Computed values

A surface Ga atom (bonded to 3 O, and to C of the adsorbate; 1.0 Å below the adsorbate-free surface's top heavy atom) beside reacted AlEt3 (split into C4H10Al (on O) and C2H5 (on Ga)) on bare amorphous InGaZnO4 substrate (0.86 nm⁻² coverage) was studied in HSE06 ΔSCF on r2SCAN+rVV10 geometries (remark: its lab check passed, but had no case like this; one small patch, and a learned potential made the glass; its calibration, in a metal, may not carry over; other products may be lower), where its binding energy Eb of the gallium 2p3/2 level with respect to the vacuum level of the surface without adsorbates (calibrated to one measured line) equals 1123.20 eV.